Relaxed structures from a DFT study of Mn on Bi's site in BiSbTe3 (P2/m)

They can include metastable forms and reference structures, such as a clean host or a free molecule. Learned potentials proposed many of the starting structures, and made any amorphous part.

A periodic cell (Bi9MnSb10Te30, charge +4, net moment 2 μB), relaxed in HSE06:
50
Lattice="-7.5259 8.6777 0.0044 5.0161 4.3389 10.3884 2.5098 8.6777 -10.3928" pbc="T T T"
Te -4.92 17.362 -10.213
Sb 1.31 10.841 -8.418
Bi -2.523 13.052 -8.317
Te -3.729 15.384 -6.833
Te 0.112 8.677 -6.702
Te 0.099 13.038 -6.697
Te -1.171 6.53 -3.776
Te -1.165 10.873 -3.761
Te 2.419 8.617 -3.684
Te -5.119 12.993 -3.686
Te 2.471 12.969 -3.682
Te -1.197 15.148 -3.682
Bi -2.453 8.687 -2.056
Sb -6.308 10.852 -2.074
Sb 1.238 6.464 -2.002
Sb 1.271 10.788 -2.019
Bi -2.495 13.006 -2.027
Bi 5.02 12.993 -2.044
Bi -2.495 17.339 -2
Sb 1.228 15.156 -1.908
Te -0.031 4.306 0.022
Te 0.004 8.645 0.001
Te 3.74 10.848 0.001
Te 0.04 13.034 -0.035
Te -3.762 15.184 0.004
Te 3.789 15.187 -0.002
Te 0.028 17.344 -0.016
Te -3.84 6.619 0.109
Te -3.831 10.719 0.118
Mn -5.019 8.662 1.795
Bi 2.477 4.326 2.035
Sb -1.289 6.557 2.015
Sb -1.305 10.847 2.04
Sb 6.306 10.924 2.019
Sb -1.242 15.231 2.026
Bi 2.488 8.677 2.104
Bi 2.465 13.023 2.065
Te -2.653 8.699 3.508
Te 1.329 1.942 3.568
Te 5.12 8.649 3.708
Te -2.434 12.999 3.678
Te 1.145 6.477 3.771
Te 1.177 10.826 3.775
Te 1.167 15.185 3.772
Te 3.782 6.543 6.613
Te -3.671 10.847 6.616
Te -0.09 8.715 6.675
Te -0.084 13.063 6.661
Bi 2.504 8.674 8.319
Sb -1.228 10.836 8.271

A periodic cell (Bi9MnSb10Te30, charge +2, net moment 2 μB), relaxed in HSE06:
50
Lattice="-7.5259 8.6777 0.0044 5.0161 4.3389 10.3884 2.5098 8.6777 -10.3928" pbc="T T T"
Sb 1.312 10.854 -8.39
Bi -2.526 13.055 -8.342
Te -3.734 15.371 -6.835
Te 0.11 8.683 -6.708
Te 0.107 13.028 -6.704
Te -1.192 6.519 -3.741
Te 2.431 8.666 -3.687
Te -1.175 10.85 -3.728
Te -5.111 13.021 -3.693
Te 2.463 12.993 -3.678
Te -1.187 15.158 -3.683
Sb 1.257 6.476 -2.008
Bi -2.472 8.684 -2.041
Sb 1.274 10.792 -1.99
Sb -6.31 10.862 -2.03
Bi -2.502 13.002 -2.021
Bi 5.027 12.981 -2.034
Bi -2.501 17.333 -2.007
Sb 1.252 15.172 -1.922
Te -0.006 4.335 -0.034
Te 0.012 8.688 -0.007
Te 3.764 10.856 -0.01
Te 0.005 13.015 -0.005
Te -3.758 15.18 0
Te 3.768 15.185 -0.004
Te 0.024 17.331 -0.013
Te -3.853 6.608 0.092
Te -7.432 8.674 0.086
Te -3.824 10.746 0.085
Mn -5.024 8.653 1.776
Bi 2.483 4.304 2.013
Sb -1.269 6.525 2.026
Sb -1.279 10.848 1.978
Sb 6.313 10.918 2.027
Bi 2.467 13.033 2.041
Sb -1.261 15.219 2.049
Bi 2.48 8.677 2.071
Te -2.634 8.672 3.468
Te 1.326 1.952 3.56
Te 5.111 8.68 3.703
Te 1.165 10.826 3.744
Te -2.436 12.981 3.67
Te 1.166 6.486 3.76
Te 1.177 15.182 3.76
Te 3.795 6.539 6.629
Te -0.12 8.688 6.729
Te -3.678 10.837 6.657
Te -0.095 13.032 6.715
Bi 2.51 8.669 8.335
Sb -1.254 10.84 8.389

A periodic cell (Bi9MnSb10Te30, charge +2, net moment 4 μB), relaxed in HSE06:
50
Lattice="-7.5259 8.6777 0.0044 5.0161 4.3389 10.3884 2.5098 8.6777 -10.3928" pbc="T T T"
Te -4.973 17.338 -10.348
Sb 1.319 10.866 -8.387
Bi -2.52 13.059 -8.354
Te 3.79 10.664 -6.823
Te -3.748 15.351 -6.832
Te 0.111 8.684 -6.699
Te 0.094 13.023 -6.682
Te -1.187 6.523 -3.762
Te -1.194 10.858 -3.763
Te 2.438 8.66 -3.71
Te -5.11 13.004 -3.687
Te 2.449 13.004 -3.697
Te -1.187 15.165 -3.709
Bi -2.482 8.676 -2.068
Bi 5.035 12.983 -2.052
Sb 1.258 6.474 -2.026
Sb 1.272 10.794 -2.022
Sb -6.312 10.852 -2.01
Bi -2.484 13.004 -2.027
Bi -2.487 17.325 -2.032
Sb 1.262 15.153 -1.939
Te 0.001 4.318 -0.045
Te 0.006 8.67 -0.003
Te 3.736 10.843 -0.03
Te 0.013 13.019 -0.014
Te -3.754 15.184 -0.014
Te 3.75 15.182 -0.024
Te 0.016 17.337 -0.01
Te -3.831 6.613 0.096
Te -3.813 10.75 0.081
Mn -5.014 8.68 1.834
Bi 2.461 4.306 2.023
Sb -1.281 10.813 2.042
Sb 6.322 10.931 2.015
Bi 2.477 13.029 2.045
Sb -1.263 15.207 2.043
Sb -1.288 6.561 2.079
Bi 2.481 8.682 2.078
Te -2.568 8.672 3.572
Te 5.113 8.672 3.702
Te -2.458 12.975 3.691
Te 1.172 6.485 3.788
Te 1.194 10.827 3.78
Te 1.181 15.177 3.762
Te 3.8 6.544 6.626
Te -3.681 10.842 6.64
Te -0.085 8.703 6.722
Te -0.095 13.036 6.697
Bi 2.509 8.677 8.343
Sb -1.263 10.838 8.37

A periodic cell (Bi9MnSb10Te30, charge -2), relaxed in HSE06 with forces of up to 0.11 eV/Å left:
50
Lattice="-7.5259 8.6777 0.0044 5.0161 4.3389 10.3884 2.5098 8.6777 -10.3928" pbc="T T T"
Sb 1.372 10.837 -8.386
Bi -2.493 13.097 -8.336
Te -3.6 15.527 -7
Te 0.148 8.673 -6.724
Te 0.12 13.031 -6.699
Te -1.21 6.501 -3.692
Te 2.428 8.689 -3.651
Te -1.217 10.853 -3.692
Te 2.504 12.985 -3.611
Te -5.099 13.056 -3.619
Te -1.224 15.115 -3.631
Sb 1.245 6.493 -1.982
Bi -2.538 8.684 -1.962
Sb 1.289 10.816 -1.951
Bi -2.521 12.963 -1.967
Bi -2.485 17.299 -1.958
Sb -6.322 10.862 -1.874
Bi 5.079 12.995 -1.927
Sb 1.292 15.128 -1.873
Te 0.015 4.331 -0.03
Te 3.779 6.529 0.013
Te 0.005 8.691 0.036
Te 3.735 10.838 0.01
Te 0.026 13.032 0.016
Te 3.746 15.166 -0.01
Te 0.021 17.324 0.014
Te -7.345 8.699 0.109
Te -3.875 6.715 0.169
Te -3.87 10.665 0.164
Mn -5.017 8.704 1.824
Bi 2.456 4.309 2.047
Sb -1.337 6.555 2.013
Sb -1.325 10.811 2.022
Sb 6.382 10.895 2.029
Bi 2.481 13.026 2.047
Sb -1.237 15.198 2.016
Bi 2.463 8.674 2.074
Te -2.835 8.677 3.316
Te 1.407 1.859 3.397
Te 5.163 8.694 3.678
Te -2.456 12.986 3.684
Te 1.149 6.504 3.764
Te 1.179 10.831 3.763
Te 1.201 15.214 3.754
Te 3.769 6.544 6.746
Te -3.672 10.841 6.718
Te -0.102 8.69 6.764
Te -0.101 13.027 6.763
Bi 2.464 8.71 8.413
Sb -1.253 10.855 8.416

A periodic cell (Bi9MnSb10Te30, charge +4, net moment 4 μB), relaxed in HSE06:
50
Lattice="-7.5259 8.6777 0.0044 5.0161 4.3389 10.3884 2.5098 8.6777 -10.3928" pbc="T T T"
Te -4.926 17.324 -10.269
Sb 1.292 10.876 -8.362
Bi -2.53 13.045 -8.323
Te 3.812 10.645 -6.794
Te -3.753 15.353 -6.808
Te 0.092 8.678 -6.673
Te 0.09 13.043 -6.679
Te -1.182 6.525 -3.773
Te -1.163 10.862 -3.76
Te 2.438 8.644 -3.728
Te -5.106 13.002 -3.701
Te 2.486 12.979 -3.713
Te -1.188 15.149 -3.691
Bi -2.454 8.691 -2.052
Sb 1.293 10.779 -2.055
Sb -6.31 10.86 -2.061
Bi 5.04 12.984 -2.058
Sb 1.251 6.456 -2.049
Bi -2.483 13.012 -2.015
Bi -2.493 17.334 -2.012
Sb 1.257 15.17 -1.949
Te -0.006 4.317 -0.014
Te 0.01 8.687 0.021
Te 3.755 10.861 -0.016
Te 0.015 13.039 0.001
Te -3.75 15.192 -0.009
Te 3.767 15.184 -0.011
Te 0.026 17.335 -0.018
Te -3.85 6.596 0.108
Te -3.838 10.73 0.099
Mn -5.036 8.658 1.807
Bi 2.465 4.312 2.042
Sb -1.273 6.559 2.038
Sb -1.283 10.841 1.971
Sb 6.302 10.936 2.045
Sb -1.274 15.205 2.045
Bi 2.486 8.683 2.104
Bi 2.466 13.029 2.061
Te -2.645 8.697 3.494
Te 5.103 8.654 3.731
Te -2.441 12.983 3.676
Te 1.154 6.484 3.786
Te 1.152 10.822 3.756
Te 1.145 15.162 3.771
Te 3.803 6.558 6.599
Te -3.644 10.853 6.625
Te -0.089 8.701 6.696
Te -0.077 13.046 6.685
Bi 2.514 8.665 8.338
Sb -1.238 10.834 8.355

A periodic cell (Bi9MnSb10Te30, charge -2, net moment 4 μB), relaxed in HSE06:
50
Lattice="-7.5259 8.6777 0.0044 5.0161 4.3389 10.3884 2.5098 8.6777 -10.3928" pbc="T T T"
Sb 1.338 10.861 -8.421
Bi -2.504 13.078 -8.371
Te 0.119 8.664 -6.752
Te 0.107 13.006 -6.752
Te -3.722 15.342 -6.839
Te -1.202 6.495 -3.71
Te 2.438 8.706 -3.652
Te -1.193 10.843 -3.714
Te -1.201 15.153 -3.669
Te -5.107 13.047 -3.644
Te 2.445 13.019 -3.641
Sb 1.245 6.482 -1.979
Bi -2.509 8.673 -2.017
Sb -6.301 10.838 -1.974
Sb 1.273 10.824 -1.975
Bi -2.512 12.976 -1.98
Bi 5.039 12.996 -1.971
Bi -2.5 17.328 -1.992
Sb 1.259 15.142 -1.935
Te 0 4.333 -0.039
Te -3.823 6.588 0.036
Te -7.445 8.684 0.034
Te 0.001 8.675 -0.008
Te -3.819 10.758 0.043
Te 3.752 10.841 0
Te 0.009 13.011 -0.002
Te -3.765 15.18 -0.002
Te 3.76 15.178 -0.006
Te 0.009 17.344 0.008
Mn -5.006 8.685 1.88
Bi 2.476 4.303 2.017
Sb -1.283 6.544 1.967
Bi 2.487 8.681 2.032
Sb -1.295 10.818 1.981
Sb 6.351 10.897 1.98
Bi 2.504 13.027 2.015
Sb -1.242 15.207 1.99
Te -2.583 8.657 3.487
Te 1.274 2.046 3.565
Te 5.123 8.669 3.636
Te -2.448 12.97 3.648
Te 1.164 6.493 3.701
Te 1.176 10.838 3.711
Te 1.204 15.21 3.712
Te 3.794 6.509 6.691
Te -3.707 10.832 6.686
Te -0.097 13.025 6.728
Te -0.119 8.682 6.755
Bi 2.472 8.688 8.384
Sb -1.271 10.834 8.402

A periodic cell (Bi9MnSb10Te30, charge +1, net moment 3 μB), relaxed in DD-RSH-CAM:
50
Lattice="-7.5259 8.6777 0.0044 5.0161 4.3389 10.3884 2.5098 8.6777 -10.3928" pbc="T T T"
Sb 1.333 10.863 -8.375
Bi -2.503 13.073 -8.338
Te 3.79 10.714 -6.772
Te -3.747 15.32 -6.776
Te 0.124 8.674 -6.693
Te 0.108 13.01 -6.668
Te -1.185 6.518 -3.766
Te -1.196 10.841 -3.768
Te 2.438 8.673 -3.704
Te -5.103 13.027 -3.697
Te 2.436 12.995 -3.709
Te -1.186 15.164 -3.729
Sb 1.263 6.488 -2.002
Bi -2.486 8.67 -2.041
Sb 1.265 10.801 -2.004
Sb -6.291 10.855 -1.996
Bi -2.489 12.99 -2.028
Bi 5.045 12.986 -2.028
Sb 1.275 15.13 -1.959
Bi -2.483 17.327 -2.016
Te 0.015 4.324 -0.03
Te -7.478 8.67 0.02
Te 0.016 8.672 0.008
Te 3.759 10.844 -0.014
Te 0.019 13.024 0
Te -3.748 15.186 0.005
Te 3.761 15.175 -0.015
Te 0.021 17.338 0.002
Te -3.808 6.592 0.083
Te -3.794 10.771 0.071
Mn -4.993 8.684 1.873
Bi 2.484 4.305 2.037
Sb 6.339 10.894 2.013
Sb -1.231 15.207 2.036
Sb -1.264 6.555 2.073
Bi 2.493 8.681 2.082
Sb -1.256 10.83 2.061
Bi 2.502 13.038 2.053
Te -2.53 8.675 3.595
Te 5.131 8.683 3.707
Te -2.44 12.983 3.717
Te 1.202 6.489 3.798
Te 1.212 10.841 3.799
Te 1.207 15.188 3.783
Te 3.82 6.529 6.614
Te -3.681 10.833 6.629
Te -0.085 8.68 6.698
Te -0.081 13.031 6.691
Bi 2.513 8.674 8.335
Sb -1.25 10.833 8.371

A periodic cell (Bi9MnSb10Te30, net moment 4 μB), relaxed in DD-RSH-CAM:
50
Lattice="-7.5259 8.6777 0.0044 5.0161 4.3389 10.3884 2.5098 8.6777 -10.3928" pbc="T T T"
Sb 1.328 10.86 -8.407
Bi -2.516 13.079 -8.333
Te 3.774 10.715 -6.777
Te -3.754 15.306 -6.774
Te 0.127 8.674 -6.719
Te 0.1 13.011 -6.697
Te -1.21 6.515 -3.763
Te -1.224 10.844 -3.761
Te 2.424 8.685 -3.692
Te -5.119 13.036 -3.682
Te 2.423 12.996 -3.7
Te -1.223 15.161 -3.727
Sb 1.244 6.501 -2.003
Bi -2.505 8.67 -2.044
Sb 1.252 10.827 -1.998
Sb -6.297 10.861 -1.995
Bi -2.51 12.98 -2.022
Bi 5.042 12.99 -2.015
Sb 1.257 15.133 -1.983
Bi -2.494 17.328 -2.02
Te 0.008 4.324 -0.043
Te -7.49 8.673 0.012
Te -0.004 8.675 -0.001
Te -3.802 10.779 0.048
Te 3.741 10.841 -0.017
Te 0.008 13.021 -0.01
Te -3.758 15.193 -0.006
Te 3.744 15.173 -0.032
Te 0.008 17.336 0.002
Te -3.828 6.589 0.072
Mn -4.994 8.677 1.888
Bi 2.471 4.293 2.038
Sb -1.273 6.562 2.046
Sb -1.266 10.827 2.045
Sb 6.346 10.88 1.991
Bi 2.503 13.034 2.04
Sb -1.234 15.209 2.015
Bi 2.486 8.679 2.064
Te -2.53 8.673 3.582
Te 5.118 8.675 3.681
Te -2.448 12.98 3.702
Te 1.197 6.49 3.771
Te 1.208 10.845 3.776
Te 1.206 15.185 3.765
Te 3.792 6.523 6.629
Te -3.705 10.833 6.628
Te -0.09 8.681 6.695
Te -0.09 13.023 6.686
Bi 2.498 8.674 8.335
Sb -1.265 10.835 8.36

A periodic cell (Bi9MnSb10Te30, charge -1, net moment 5 μB), relaxed in DD-RSH-CAM:
50
Lattice="-7.5259 8.6777 0.0044 5.0161 4.3389 10.3884 2.5098 8.6777 -10.3928" pbc="T T T"
Sb 1.334 10.852 -8.403
Bi -2.505 13.074 -8.351
Te 3.78 10.742 -6.766
Te -3.744 15.311 -6.785
Te 0.126 8.673 -6.72
Te 0.103 13.013 -6.704
Te -1.219 10.84 -3.752
Te -1.211 6.504 -3.748
Te 2.418 8.683 -3.691
Te -5.121 13.03 -3.68
Te 2.429 13.002 -3.681
Te -1.211 15.149 -3.713
Sb 1.241 6.497 -1.991
Bi -2.513 8.672 -2.027
Sb 1.258 10.832 -1.988
Sb -6.306 10.854 -2.001
Bi -2.519 12.974 -2
Bi 5.044 12.994 -1.994
Sb 1.26 15.142 -1.964
Bi -2.497 17.318 -2.013
Te 0.009 4.33 -0.036
Te -3.824 6.579 0.038
Te -7.47 8.674 0.033
Te -0.002 8.672 -0.004
Te -3.8 10.778 0.048
Te 3.743 10.842 -0.01
Te 0.011 13.018 -0.013
Te -3.76 15.183 -0.001
Te 3.755 15.179 -0.018
Te 0.005 17.34 0.002
Mn -5.01 8.689 1.906
Bi 2.474 4.308 2.038
Sb -1.278 6.547 2.003
Bi 2.493 8.686 2.047
Sb -1.278 10.825 1.998
Sb 6.348 10.88 1.985
Bi 2.506 13.031 2.027
Sb -1.237 15.201 1.998
Te -2.54 8.675 3.544
Te 1.182 6.504 3.75
Te 5.125 8.668 3.675
Te -2.436 12.977 3.684
Te 1.205 15.2 3.75
Te 1.205 10.848 3.752
Te 3.791 6.515 6.649
Te -3.71 10.831 6.644
Te -0.102 8.681 6.705
Te -0.097 13.024 6.688
Bi 2.482 8.683 8.372
Sb -1.262 10.833 8.374

A periodic cell (Bi9MnSb10Te30, charge +4), relaxed in DD-RSH-CAM:
50
Lattice="-7.5259 8.6777 0.0044 5.0161 4.3389 10.3884 2.5098 8.6777 -10.3928" pbc="T T T"
Te -4.891 17.332 -10.198
Sb 1.319 10.807 -8.405
Bi -2.521 13.065 -8.315
Te -3.688 15.422 -6.86
Te 0.1 8.648 -6.657
Te 0.093 13.006 -6.673
Te -1.167 6.514 -3.801
Te -1.179 10.869 -3.788
Te 2.43 8.648 -3.718
Te -5.09 13.003 -3.677
Te 2.473 12.996 -3.717
Te -1.222 15.138 -3.721
Bi -2.452 8.675 -2.069
Sb 1.25 6.475 -2.029
Sb 1.274 10.804 -2.033
Sb -6.258 10.854 -2.048
Bi -2.493 12.988 -2.016
Bi 5.015 12.995 -2.048
Sb 1.241 15.158 -1.976
Bi -2.505 17.332 -2.031
Te -0.03 4.304 0.029
Te 3.761 6.505 0.007
Te -0.002 8.659 0.023
Te 3.737 10.854 -0.007
Te 0.033 13.036 0.006
Te 3.78 15.169 -0.013
Te 0.01 17.355 0.016
Te -3.876 10.684 0.127
Te -3.924 6.754 0.238
Mn -5.056 8.66 1.809
Bi 2.482 4.328 2.039
Sb -1.332 10.853 2.034
Sb 6.342 10.91 2.032
Sb -1.237 15.235 2.021
Sb -1.307 6.577 2.064
Bi 2.479 8.697 2.097
Bi 2.466 13.013 2.074
Te 1.407 1.822 3.464
Te -2.74 8.711 3.489
Te 5.119 8.665 3.724
Te -2.448 13.008 3.718
Te 1.155 6.482 3.81
Te 1.129 10.819 3.791
Te 1.166 15.192 3.785
Te 3.808 6.557 6.601
Te -3.642 10.837 6.593
Te -0.064 13.066 6.629
Te -0.051 8.708 6.664
Sb -1.223 10.848 8.246
Bi 2.533 8.641 8.322

A periodic cell (Bi9MnSb10Te30, charge +4, net moment 4 μB), relaxed in DD-RSH-CAM with forces of up to 0.11 eV/Å left:
50
Lattice="-7.5259 8.6777 0.0044 5.0161 4.3389 10.3884 2.5098 8.6777 -10.3928" pbc="T T T"
Te 2.512 8.664 -10.28
Sb 1.3 10.842 -8.389
Bi -2.523 13.071 -8.303
Te 3.767 10.713 -6.77
Te -3.779 15.298 -6.736
Te 0.109 8.662 -6.646
Te 0.065 13.013 -6.632
Te -1.181 6.527 -3.826
Te -1.196 10.867 -3.804
Te 2.427 8.65 -3.736
Te -5.114 12.989 -3.711
Te 2.44 13.005 -3.732
Te -1.194 15.177 -3.744
Sb 1.24 6.467 -2.054
Bi -2.465 8.675 -2.066
Sb -6.291 10.842 -2.044
Sb 1.269 10.793 -2.049
Bi -2.499 12.98 -2.021
Bi 5.047 13.01 -2.043
Sb 1.254 15.136 -1.989
Bi -2.493 17.336 -2.033
Te -0.017 4.29 -0.003
Te 0.009 8.645 0.003
Te -3.787 10.771 0.05
Te 3.729 10.846 -0.022
Te 0.033 13.059 -0.027
Te -3.751 15.205 -0.013
Te 3.755 15.181 -0.025
Te 0.004 17.376 -0.006
Te -3.82 6.585 0.09
Mn -5.016 8.668 1.873
Bi 2.469 4.309 2.048
Sb -1.228 15.224 2.01
Sb -1.311 6.567 2.091
Bi 2.474 8.673 2.097
Sb -1.285 10.824 2.064
Sb 6.316 10.906 2.053
Bi 2.485 13.015 2.085
Te -2.551 8.704 3.631
Te 5.116 8.648 3.723
Te -2.436 13 3.703
Te 1.161 6.465 3.817
Te 1.181 10.822 3.822
Te 1.175 15.166 3.806
Te 3.824 6.551 6.59
Te -0.073 8.692 6.635
Te -3.674 10.872 6.577
Te -0.061 13.062 6.629
Sb -1.227 10.821 8.236
Bi 2.52 8.693 8.331

A periodic cell (Bi9MnSb10Te30, charge +2, net moment 2 μB), relaxed in DD-RSH-CAM:
50
Lattice="-7.5259 8.6777 0.0044 5.0161 4.3389 10.3884 2.5098 8.6777 -10.3928" pbc="T T T"
Te -4.968 17.352 -10.328
Sb 1.315 10.873 -8.366
Bi -2.523 13.052 -8.337
Te -3.753 15.308 -6.754
Te 0.119 8.681 -6.682
Te 3.783 10.722 -6.744
Te 0.082 13.032 -6.671
Te -1.203 6.517 -3.771
Te -1.195 10.844 -3.751
Te 2.418 8.682 -3.716
Te -5.118 13.018 -3.718
Te 2.432 12.995 -3.706
Te -1.197 15.163 -3.731
Sb 1.252 6.475 -2.02
Bi -2.488 8.671 -2.036
Sb 1.261 10.812 -1.995
Sb -6.307 10.852 -2.035
Bi -2.513 12.992 -2.026
Bi 5.044 12.988 -2.049
Sb 1.25 15.162 -1.963
Bi -2.498 17.336 -2.044
Te 0.006 4.334 -0.045
Te 0.024 8.683 -0.007
Te 3.768 10.854 -0.015
Te 0.006 13.021 -0.012
Te -3.756 15.19 -0.007
Te 3.76 15.177 -0.02
Te 0.007 17.327 -0.012
Te -3.837 6.565 0.059
Te -3.802 10.775 0.056
Mn -5.021 8.668 1.852
Bi 2.474 4.302 2.032
Sb -1.281 6.545 2.047
Sb -1.268 10.831 1.994
Sb 6.327 10.907 2.04
Bi 2.483 13.026 2.041
Sb -1.255 15.214 2.044
Bi 2.485 8.674 2.075
Te -2.553 8.689 3.56
Te 5.117 8.675 3.723
Te -2.429 12.971 3.688
Te 1.175 6.484 3.779
Te 1.185 10.831 3.773
Te 1.188 15.173 3.781
Te 3.812 6.531 6.599
Te -3.689 10.845 6.61
Te -0.112 8.672 6.693
Te -0.08 13.034 6.679
Bi 2.502 8.673 8.335
Sb -1.246 10.835 8.362

A periodic cell (Bi9MnSb10Te30, charge -2), relaxed in DD-RSH-CAM:
50
Lattice="-7.5259 8.6777 0.0044 5.0161 4.3389 10.3884 2.5098 8.6777 -10.3928" pbc="T T T"
Sb 1.356 10.853 -8.375
Bi -2.505 13.095 -8.31
Te -3.677 15.421 -6.873
Te 0.134 8.68 -6.705
Te 0.104 13.029 -6.675
Te -1.217 6.502 -3.723
Te 2.422 8.684 -3.67
Te -1.219 10.856 -3.727
Te -1.216 15.137 -3.674
Te -5.118 13.043 -3.645
Te 2.464 12.981 -3.647
Sb 1.238 6.502 -1.987
Bi -2.527 8.689 -1.998
Sb 1.28 10.836 -1.966
Bi -2.473 17.298 -1.988
Sb -6.323 10.87 -1.924
Bi -2.536 12.946 -1.95
Bi 5.097 12.995 -1.94
Sb 1.284 15.125 -1.917
Te 0.01 4.323 -0.029
Te 3.77 6.515 0.015
Te 0 8.681 0.031
Te 3.737 10.844 0.012
Te 0.017 13.026 0.011
Te 3.752 15.18 -0.004
Te 0.012 17.33 0.025
Te -3.843 6.644 0.104
Te -7.42 8.684 0.091
Te -3.804 10.741 0.098
Mn -4.975 8.711 1.888
Sb -1.313 6.563 2.027
Sb -1.299 10.814 2.016
Sb 6.373 10.889 2.029
Bi 2.497 13.024 2.047
Sb -1.239 15.2 2.017
Bi 2.458 4.306 2.081
Bi 2.484 8.683 2.075
Te 1.347 1.954 3.511
Te -2.692 8.684 3.462
Te 5.14 8.675 3.699
Te -2.446 12.975 3.709
Te 1.165 6.502 3.782
Te 1.195 10.839 3.779
Te 1.207 15.21 3.77
Te 3.788 6.542 6.719
Te -0.116 8.679 6.727
Te -3.682 10.832 6.675
Te -0.102 13.022 6.716
Bi 2.442 8.731 8.418
Sb -1.25 10.852 8.395

A periodic cell (Bi9MnSb10Te30, charge -2, net moment 6 μB), relaxed in DD-RSH-CAM:
50
Lattice="-7.5259 8.6777 0.0044 5.0161 4.3389 10.3884 2.5098 8.6777 -10.3928" pbc="T T T"
Sb 1.343 10.864 -8.389
Bi -2.506 13.076 -8.331
Te 3.782 10.745 -6.757
Te -3.729 15.327 -6.774
Te 0.118 8.66 -6.71
Te 0.101 13.005 -6.701
Te -1.208 6.507 -3.714
Te 2.439 8.709 -3.656
Te -1.206 10.841 -3.725
Te -1.208 15.153 -3.68
Te 2.45 13.027 -3.637
Te -5.11 13.054 -3.642
Sb 1.238 6.492 -1.97
Bi -2.517 8.679 -2
Sb 1.262 10.825 -1.965
Bi -2.509 12.981 -1.984
Bi 5.042 12.997 -1.968
Bi -2.493 17.328 -1.989
Sb -6.311 10.853 -1.941
Sb 1.262 15.147 -1.923
Te 0.008 4.335 -0.015
Te 3.764 6.503 0.014
Te -0.001 8.68 0.018
Te 3.752 10.843 0.012
Te 0.01 13.014 0.011
Te 3.763 15.182 0.003
Te 0.007 17.342 0.028
Te -3.819 6.592 0.064
Te -7.455 8.687 0.054
Te -3.809 10.768 0.069
Mn -5.009 8.699 1.927
Sb -1.275 6.554 2.004
Sb -1.28 10.822 2.006
Sb 6.356 10.889 2.012
Bi 2.506 13.028 2.046
Sb -1.236 15.205 2.009
Bi 2.479 4.314 2.068
Bi 2.492 8.683 2.065
Te -2.556 8.662 3.545
Te 5.123 8.663 3.679
Te -2.441 12.972 3.696
Te 1.175 6.502 3.767
Te 1.197 10.842 3.765
Te 1.206 15.202 3.764
Te 3.792 6.52 6.698
Te -3.717 10.835 6.676
Te -0.095 13.034 6.731
Te -0.103 8.692 6.753
Bi 2.48 8.696 8.399
Sb -1.264 10.845 8.4

A periodic cell (Bi9MnSb10Te30, charge +4, net moment 4 μB), relaxed in DD-RSH-CAM:
50
Lattice="-7.5259 8.6777 0.0044 5.0161 4.3389 10.3884 2.5098 8.6777 -10.3928" pbc="T T T"
Te -4.983 17.322 -10.298
Sb 1.286 10.883 -8.332
Bi -2.54 13.045 -8.32
Te 3.762 10.726 -6.71
Te -3.773 15.289 -6.722
Te 0.093 8.674 -6.642
Te 0.055 13.038 -6.649
Te -1.188 6.519 -3.806
Te 2.437 8.667 -3.762
Te -1.183 10.857 -3.783
Te -5.106 12.995 -3.724
Te 2.461 13.002 -3.744
Te -1.194 15.159 -3.749
Sb 1.253 6.461 -2.057
Sb -6.304 10.849 -2.063
Sb 1.284 10.802 -2.053
Bi 5.059 12.995 -2.062
Bi -2.485 17.333 -2.058
Bi -2.461 8.673 -2.049
Bi -2.492 12.994 -2.019
Sb 1.254 15.157 -1.992
Te 0.007 4.318 -0.03
Te 0.022 8.675 0.011
Te 3.763 10.858 -0.019
Te 0.023 13.042 -0.01
Te -3.749 15.205 -0.015
Te 3.751 15.175 -0.024
Te 0.006 17.345 -0.011
Te -3.842 6.558 0.077
Te -3.804 10.767 0.067
Mn -5.034 8.668 1.876
Sb -1.27 10.832 1.998
Sb -1.269 15.208 2.046
Bi 2.459 4.311 2.053
Sb -1.282 6.569 2.066
Bi 2.481 8.679 2.1
Sb 6.308 10.92 2.067
Bi 2.477 13.021 2.066
Te -2.557 8.709 3.58
Te -2.441 12.97 3.7
Te 1.163 6.482 3.807
Te 5.099 8.648 3.752
Te 1.171 10.824 3.793
Te 1.155 15.154 3.793
Te 3.822 6.554 6.569
Te -3.662 10.864 6.573
Te -0.057 13.049 6.65
Te -0.077 8.685 6.661
Bi 2.519 8.67 8.34
Sb -1.234 10.832 8.322

A periodic cell (Bi9MnSb10Te30, charge -2, net moment 4 μB), relaxed in DD-RSH-CAM:
50
Lattice="-7.5259 8.6777 0.0044 5.0161 4.3389 10.3884 2.5098 8.6777 -10.3928" pbc="T T T"
Sb 1.336 10.857 -8.414
Bi -2.505 13.074 -8.353
Te -3.731 15.32 -6.794
Te 0.121 8.662 -6.729
Te 0.108 13.001 -6.73
Te -1.208 6.498 -3.74
Te 2.435 8.707 -3.674
Te -1.198 10.844 -3.744
Te 2.438 13.022 -3.666
Te -5.111 13.051 -3.668
Te -1.203 15.161 -3.7
Sb 1.243 6.488 -1.986
Bi -2.513 8.674 -2.033
Sb -6.301 10.842 -1.984
Sb 1.268 10.828 -1.982
Bi -2.512 12.981 -2.001
Bi 5.031 12.995 -1.993
Bi -2.501 17.332 -2.007
Sb 1.259 15.149 -1.944
Te 0 4.334 -0.037
Te -3.818 6.579 0.028
Te -7.456 8.683 0.025
Te 0 8.675 -0.008
Te -3.813 10.768 0.035
Te 3.753 10.841 0.001
Te 0.009 13.011 0
Te -3.765 15.179 0
Te 3.762 15.179 -0.005
Te 0.009 17.345 0.008
Mn -5.006 8.685 1.899
Bi 2.476 4.303 2.034
Sb -1.276 6.539 1.977
Bi 2.488 8.681 2.046
Sb -1.288 10.816 1.988
Sb 6.349 10.888 1.987
Bi 2.507 13.027 2.032
Sb -1.241 15.202 1.997
Te -2.555 8.655 3.523
Te 1.269 2.065 3.612
Te 1.174 6.493 3.731
Te 5.122 8.666 3.658
Te 1.186 10.839 3.741
Te -2.445 12.969 3.67
Te 1.209 15.205 3.742
Te 3.79 6.505 6.655
Te -0.121 8.682 6.732
Te -3.717 10.832 6.654
Te -0.099 13.029 6.704
Bi 2.474 8.683 8.364
Sb -1.272 10.837 8.395
